Simulation summary

missing oxygen atom near the interface of o-HfO2(100) on a-SiO2, 5.0 Å into the amorphous SiO2 from interface 1, total charge 0, reaction: Si-Si + H2O → Si-OH + H-Si; r2SCAN (remark: one path at one site in one model; may include a change elsewhere in the stack; the products have a lower arrangement; not checked against measurements); FS energy referenced to the separated reactants, neutral site and gas-phase H2O -1.62 eV